Task: estimate the LDA result for 3C-SiC (F-43m) (remark: doubtful: it includes the strain energy of another functional's geometry).
Answer: energy per atom referenced to the Pmma structure -755.0 meV per atom